Simulation summary

hydrogenated amorphous SiC with 42 atomic percent hydrogen (simulated as Si40C44H60), reaction Si-C + H2O → Si-OH + H-C of one molecule with one Si-C bond, at one 1.91 Å bond picked for a low product, with the attacked Si bonded to 1 H and 3 C, and the leaving C to 1 H and 3 Si at angles of 101°, 103° and 131° to the bond | r2SCAN+rVV10 (remark: this method missed its lab check on reaction energies; the glass is a bond-switching model) | reaction free energy ΔG (T = 25 °C, p = 1 bar for each gas) -1.13 eV | reaction free energy ΔG (T = 400 °C, p = 1 bar for each gas) -0.51 eV | reaction free energy ΔG (T = 900 °C, p = 1 bar for each gas) 0.27 eV